## SSe₃Ti₄ in C2
r2SCAN meta-GGA results
computed band gap: 0.00 eV

## H₆Rb₂Si in Fm-3m
BLYP results
formation energy: -0.18 eV/atom

## γ-indium monoselenide in R3m
HSE06+D3 results
computed band gap: 1.22 eV
observed: band gap 1.32 eV (rhombohedral, indirect)

## Ge₃O₈Sr₅ in I4mm
SevenNet-0 (machine-learned potential) results
formation energy: -2.06 eV/atom

## Pb₃Zn₂Te₅ (lead zinc telluride) in R-3m
DFT (PBEsol) results
density of states within about 0.2 eV of the Fermi level: 0.106 states/eV per atom

## Hf₂NbAl intermetallic in Cmcm
HSE06 hybrid DFT results
formation energy: -0.23 eV/atom

## Na₂SnI₄ (sodium tin iodide) in Cmmm
WC results
remark: doubtful
hole mass (harmonic mean over directions): 0.956 m_e

## Ba₄CaO₅ (barium calcium oxide) in I4/m
LAK results
remark: doubtful: it includes the strain energy of another functional's geometry
formation energy: -2.83 eV/atom

## SrZrSb (strontium zirconium antimonide) in I4/mmm, (001) in-plane biaxial strain of +1.2%
MACE-MPA-0 (machine-learned potential) results
volume: 29.8 Å³/atom

## Cd₃Hg₂Se₄Te in Imm2, (100) in-plane biaxial strain of +2%
MACE-MPA-0 (machine-learned potential) results
volume: 32.5 Å³/atom

## PbSi3C2Ge2 in P-4m2
PET-MAD-S 1.6 (machine-learned potential) results
formation energy: 0.12 eV/atom

## TiAl₂ intermetallic in Cmmm
DFT (PBEsol) results
reflectance at 589 nm: 56.05 %
refractive index at 589 nm: 3.099
extinction coefficient at 589 nm: 3.377
refractive index at 193 nm: 1.170
extinction coefficient at 193 nm: 3.165